VMo (P4/nmm)
functional: r²SCAN+D3(BJ)+SOC
density of states within about 0.2 eV of the Fermi level: 0.754 states/eV per atom
mean Fermi velocity: 5.585 10⁵ m/s

MnNiP(100) surface (P4/nmm), d_slab = 8.4 Å
functional: DFT (PBEsol)
density of states within about 0.2 eV of the Fermi level: 0.697 states/eV per atom
spin polarisation near the Fermi level: -32.34 %
largest spin moment on one atom: 2.548 μB

Sc3Ni2Ga(110) surface (P4/mmm), d_slab = 9.0 Å
functional: DFT-LDA
density of states within about 0.2 eV of the Fermi level: 0.726 states/eV per atom

MnFe3PtNi3 (P4mm), (110) surface, 9.2 Å film
functional: WC
density of states within about 0.2 eV of the Fermi level: 0.790 states/eV per atom
spin polarisation near the Fermi level: -55.52 %
largest spin moment on one atom: 4.162 μB

AgInSn2(110) surface (P4/mmm), d_slab = 9.3 Å
functional: optB88-vdW
density of states within about 0.2 eV of the Fermi level: 0.453 states/eV per atom

EuCrO3, (001) film, about 8 Å thick, with Se for the outermost O
functional: DFT (r2SCAN)
density of states within about 0.2 eV of the Fermi level: 0.575 states/eV per atom
spin polarisation near the Fermi level: 99.93 %
largest spin moment on one atom: 6.357 μB

Ba4Ag2N (P21/m), (010) surface, 11.5 Å film
functional: DFT (PBEsol)
remark: doubtful: the cells may differ in a second way, such as a distortion that only some of them made, so their differences needn't come from the stated change
density of states within about 0.2 eV of the Fermi level: 0.869 states/eV per atom

Hf3Ir2CuAl3(10-10) surface (P-62m), d_slab = 6.2 Å
functional: v2-sregTM
remark: doubtful
density of states within about 0.2 eV of the Fermi level: 0.687 states/eV per atom

La5YAg4(110) surface (P4/mmm), d_slab = 10.6 Å
functional: DFT (PBEsol)
density of states within about 0.2 eV of the Fermi level: 1.255 states/eV per atom

orthorhombic copper germanide(001) surface, d_slab = 4.5 Å
functional: hybrid DFT (HSE06)
remark: doubtful
density of states within about 0.2 eV of the Fermi level: 0.220 states/eV per atom

ScZr3Ru4(10-10) surface (R-3m), d_slab = 6.6 Å
functional: DFT (r2SCAN)
density of states within about 0.2 eV of the Fermi level: 0.720 states/eV per atom

ScPdNiGa(110) surface (F-43m), d_slab = 4.3 Å
functional: hybrid DFT (HSE06)
density of states within about 0.2 eV of the Fermi level: 0.429 states/eV per atom

Ba2As(100) surface (I4/mmm), d_slab = 12.3 Å
functional: hybrid DFT (HSE06)
density of states within about 0.2 eV of the Fermi level: 0.602 states/eV per atom

ThAu2Si2(100) surface (I4/mmm), d_slab = 4.3 Å
functional: DFT (r2SCAN)
density of states within about 0.2 eV of the Fermi level: 0.429 states/eV per atom

KRuO3 (R-3m)
functional: DFT (PBEsol)
density of states within about 0.2 eV of the Fermi level: 0.493 states/eV per atom
shear modulus (Hill average): 25.89 GPa
Young's modulus (Hill average): 69.29 GPa
elastic constant C11: 184.4 GPa
elastic constant C12: 139.6 GPa
elastic constant C13: 20.94 GPa

CoPtZn2(110) surface (Fm-3m), d_slab = 6.2 Å
functional: hybrid DFT (HSE06)
density of states within about 0.2 eV of the Fermi level: 0.300 states/eV per atom
largest spin moment on one atom: 1.953 μB